1. B1 BaO, gap: HSE06: the Bethe-Salpeter equation (on r²SCAN's bands) binding energy of the lowest singlet exciton by the Bethe-Salpeter equation 0.354 eV, height of the first bright exciton above the lowest singlet 202 meV, separation of the lowest singlet from the first that isn't dark 202 meV, height of the lowest singlet exciton above the lowest triplet 19.7 meV; vs observed: exciton binding energy 56 meV
2. CsNaBaH4 (I4mm): the Bethe-Salpeter equation (on r²SCAN's bands) binding energy of the lowest singlet exciton by the Bethe-Salpeter equation 0.664 eV, height of the first bright exciton above the lowest singlet 21 meV, total oscillator strength of the first bright exciton 3.57 per nm³, best-polarised oscillator strength of the first bright exciton 5.4 per nm³, height of the lowest singlet exciton above the lowest triplet 294.0 meV
3. Li6NI3 (R-3): the Bethe-Salpeter equation (on r²SCAN's bands) binding energy of the lowest singlet exciton by the Bethe-Salpeter equation 0.497 eV, height of the first bright exciton above the lowest singlet 106 meV, total oscillator strength of the first bright exciton 0.44 per nm³, best-polarised oscillator strength of the first bright exciton 1.3 per nm³
4. Cd2SCl2 (I-4m2): the Bethe-Salpeter equation (on r²SCAN's bands) binding energy of the lowest singlet exciton by the Bethe-Salpeter equation 0.287 eV, height of the first bright exciton above the lowest singlet 0.000 meV, total oscillator strength of the first bright exciton 1.11 per nm³
5. SnB2O3F2 (P31m), gap: G0W0: the Bethe-Salpeter equation (on r²SCAN's bands) binding energy of the lowest singlet exciton by the Bethe-Salpeter equation 0.923 eV, height of the first bright exciton above the lowest singlet 0.000 meV, total oscillator strength of the first bright exciton 9.64 per nm³, best-polarised oscillator strength of the first bright exciton 14.5 per nm³, height of the lowest singlet exciton above the lowest triplet 1431.1 meV
6. Si(OH)F3 (C222_1), gap: G0W0: the Bethe-Salpeter equation (on r²SCAN's bands) binding energy of the lowest singlet exciton by the Bethe-Salpeter equation 1.320 eV, height of the first bright exciton above the lowest singlet 0.000 meV, separation of the lowest singlet from the first that isn't dark 0.000 meV, total oscillator strength of the first bright exciton 0.23 per nm³, best-polarised oscillator strength of the first bright exciton 0.7 per nm³, height of the lowest singlet exciton above the lowest triplet 316.5 meV
7. CaHCl (P6_3/mmc): the Bethe-Salpeter equation (on r²SCAN's bands) binding energy of the lowest singlet exciton by the Bethe-Salpeter equation 0.449 eV, separation of the lowest singlet from the first that isn't dark 201 meV, height of the lowest singlet exciton above the lowest triplet 45.5 meV
8. Zr2HS3Br3 (Cm): the Bethe-Salpeter equation (on r²SCAN's bands) binding energy of the lowest singlet exciton by the Bethe-Salpeter equation 0.791 eV, height of the first bright exciton above the lowest singlet 48 meV, total oscillator strength of the first bright exciton 0.21 per nm³, best-polarised oscillator strength of the first bright exciton 0.6 per nm³, height of the lowest singlet exciton above the lowest triplet 125.4 meV
9. RbTaB6O12 (R-3c), gap: G0W0: the Bethe-Salpeter equation (on r²SCAN's bands) binding energy of the lowest singlet exciton by the Bethe-Salpeter equation 2.027 eV, height of the first bright exciton above the lowest singlet 0.000 meV, separation of the lowest singlet from the first that isn't dark 0.000 meV, total oscillator strength of the first bright exciton 0.16 per nm³, best-polarised oscillator strength of the first bright exciton 0.2 per nm³, height of the lowest singlet exciton above the lowest triplet 316.3 meV
10. NaZnInCl4 (Pnma): the Bethe-Salpeter equation (on r²SCAN's bands) binding energy of the lowest singlet exciton by the Bethe-Salpeter equation 0.903 eV, height of the first bright exciton above the lowest singlet 0.000 meV, separation of the lowest singlet from the first that isn't dark 0.000 meV, total oscillator strength of the first bright exciton 3.14 per nm³, best-polarised oscillator strength of the first bright exciton 9.4 per nm³, height of the lowest singlet exciton above the lowest triplet 1069.7 meV
11. cubic CsPbF3 (Pm-3m): the Bethe-Salpeter equation (on r²SCAN's bands) binding energy of the lowest singlet exciton by the Bethe-Salpeter equation 0.419 eV, height of the first bright exciton above the lowest singlet 0.000 meV, total oscillator strength of the first bright exciton 2.44 per nm³, best-polarised oscillator strength of the first bright exciton 2.4 per nm³, height of the lowest singlet exciton above the lowest triplet 174.9 meV
12. ZrNCl (R-3m): the Bethe-Salpeter equation (on r²SCAN's bands) binding energy of the lowest singlet exciton by the Bethe-Salpeter equation 0.425 eV, height of the lowest singlet exciton above the lowest triplet 41.0 meV
13. CaMgNH (P3m1), gap: G0W0: the Bethe-Salpeter equation (on r²SCAN's bands) binding energy of the lowest singlet exciton by the Bethe-Salpeter equation 0.245 eV, separation of the first bright exciton from the lowest singlet 0.000 meV, total oscillator strength of the first bright exciton 0.70 per nm³, best-polarised oscillator strength of the first bright exciton 1.0 per nm³
14. Ba2OIF (Cmme): the Bethe-Salpeter equation (on r²SCAN's bands) binding energy of the lowest singlet exciton by the Bethe-Salpeter equation 0.601 eV
15. CuNbOF4 (C2): the Bethe-Salpeter equation (on r²SCAN's bands) binding energy of the lowest singlet exciton by the Bethe-Salpeter equation 0.818 eV, height of the first bright exciton above the lowest singlet 0.000 meV, separation of the lowest singlet from the first that isn't dark 0.000 meV, total oscillator strength of the first bright exciton 0.53 per nm³, best-polarised oscillator strength of the first bright exciton 1.6 per nm³, height of the lowest singlet exciton above the lowest triplet 72.8 meV
16. ZnS2O4 (C2/c), gap: G0W0: the Bethe-Salpeter equation (on r²SCAN's bands) binding energy of the lowest singlet exciton by the Bethe-Salpeter equation 0.507 eV, height of the first bright exciton above the lowest singlet 0.000 meV, separation of the lowest singlet from the first that isn't dark 0.000 meV, total oscillator strength of the first bright exciton 2.41 per nm³, best-polarised oscillator strength of the first bright exciton 7.2 per nm³, height of the lowest singlet exciton above the lowest triplet 1084.3 meV